Calculated properties

Compound	System	Method	Remark	Activation barrier relative to the adsorbed state [eV]	ETS relative to the separated reactants [eV]	E(adsorbed products) − E(separated reactants) [eV]
methylated amorphous SiO2 (a model of SiOCH), with 2.8 Si-CH3 and 1.4 OH per nm², carrying the product of O-H* + Mo(NtBu)2(NMe2)2 → O-Mo(NtBu)2(NMe2)* + HNMe2	reaction Mo(NtBu)2(NMe2)* + H2 → MoH(NtBu)(NHtBu)(NMe2)*, 1.45 nm² cell	r²SCAN+rVV10	not checked against measurements; one patch of a glass that a learned potential made; the reference surface relaxed to a lower form; the slab may have a lower form	1.46	1.40	-0.12